{"formula": "amorphous phase of In-Ga-Zn-O with 1:3:6 cation stoichiometry", "case": "O atom (bonded to 1 Ga and 2 Zn; 3.74 Å from the defect) at interstitial H (charge +1; as a hydroxyl; nearest metals Zn at 2.4 Å, Zn at 2.4 Å, Zn at 2.6 Å, Ga at 2.8 Å and Zn at 2.8 Å)", "xc": "LAK on r²SCAN geometries", "remark": "such values missed their lab check; a learned potential made the glass; includes a lasting rearrangement of the glass; the sign means little, as η is near 1", "C_Q (e²qQ/h) of ¹⁷O [MHz]": -3.67}